Calculated properties

Compound & System & Functional & Remark & Result \\
\hline
short-circuited Rh(110)/Hf0.5Zr0.5O2(001)/Rh(110) capacitor with a polar Pca2_1 film & 8 cation planes thick, ordered alloy, fcc Rh strained to fit the film, abrupt single-domain model, polarization counted from cubic fluorite, polarized from bottom to top, with one O vacancy in the outermost layer at the top interface, one per 79 Å², neutral cell, planes counted from the interface that the polarization points away from & r2SCAN+rVV10 & not checked against measurements & density of states at the Fermi level in cation plane 1 0.047 per eV per cation; density of states at the Fermi level in cation plane 2 0.0042 per eV per cation; density of states at the Fermi level in cation plane 3 0.00022 per eV per cation; density of states at the Fermi level in cation plane 4 1.7e-05 per eV per cation; density of states at the Fermi level in cation plane 5 4e-05 per eV per cation; density of states at the Fermi level in cation plane 6 0.00044 per eV per cation \\
a-SiO2 with a surface OH coverage of 4.1 per nm² & reaction [C4H10O2Si]H* + HfCl4 → [C4H10O2Si]HfCl3* + HCl at a full inhibitor layer of butyltrihydroxysilane (bound by Si(nBu)(OH)3 + H* → SiC4H11O2* + H2O; 2.8 per nm²), less one molecule per cell,, 1.45 nm² supercell & optB88-vdW//r2SCAN+rVV10 & not checked against measurements; one patch of a glass that a learned potential made; the slab has a lower form & transition-state energy (relative to the separated reactants) -1.05 eV; activation barrier (from the adsorbed state) 0.65 eV; reaction energy (from the separated reactants to the adsorbed products) -1.15 eV; reaction energy (from the separated reactants to the separated products) -0.81 eV \\
BCl3 adsorption on Si(100)-2×1 with a single F on each atom of every dimer & not dissociated, surface concentration 0.85E14 cm-2 & r2SCAN+rVV10 & at best metastable, as a reacted form is lower in r2SCAN+rVV10 & net Bader charge on the adsorbate 0.03 e; vacuum level shift on adsorption -0.11 eV \\
interstitially dissolved N at the (011) twin boundary in NiSi of MnP type & 1 solute atom per 0.66 nm² & DFT (r2SCAN) & not checked against measurements & Rice-Wang change in the work of separation per solute atom (negative if embrittling) (solute at its most stable site on either fracture surface) -1.68 eV; change in the work of separation per area (solute at its most stable site on either fracture surface) -0.41 J/m²; free-surface segregation energy from an interstitial site in bulk NiSi (negative if bound) (solute at its most stable site on either fracture surface) -1.93 eV \\